Fe2Ni3Pt4 (space group Fmm2) / DFT-PBEsol / heat of formation -0.15 eV per atom
ScSbSeTe2 (space group C2/m, No. 12), two-dimensional structure, 2 ML / HSE06+D3 / average nearest-neighbor distance 2.756 Å / out-of-plane distance between the outermost atoms 17.05 Å / avg. interlayer spacing 10.16 Å